Simulation summary

When a sheet of V2GeO2 is calculated with optB88-vdW (remark: doubtful), the WF is 5.41 eV.

When tetragonal ordered In0.5Al0.5N (I-42d) is calculated with PET-OMAD-S (machine-learned potential), the mean atomic volume is 12.7 Å³ per atom.

When rhombohedral ordered InP0.5As0.5 (R3m) ((0001)-plane biaxial strain: -1.5%) is calculated with PBEsol, the strain energy is 4.925 meV/atom and the mean biaxial stress (tension positive) is -1.976 GPa.

When tetragonal hafnium titanium carbide (Hf2TiC3) (I4/mmm) is calculated with PET-MAD-S 1.6 (machine-learned potential), the elastic stiffness c44 is 162.3 GPa, the Voigt-Reuss-Hill Poisson ratio ν_VRH is 0.183, the longitudinal wave speed cL in a polycrystal is 6.639 km s⁻¹, the polycrystalline shear wave velocity is 4.134 km s⁻¹ and the θD^el is 595.5 K.